[HISS] oxygen vacancy near the interface of nitridation-treated SiO2 on the polar surfaces of 4H-SiC, 3.9 Å into the amorphous SiO2 film, measured from interface 1 (Si-polar (0001) surface of 4H-SiC in contact with nitrided SiO2), site with 2-fold coordination to Si (remark: one site in one model; a metastable level in HSE06; not converged with the cell's size; the same calculation in HSE06 missed its lab check): (+2/+1) charge transition level above the VBM of 4H-SiC = 1.30 eV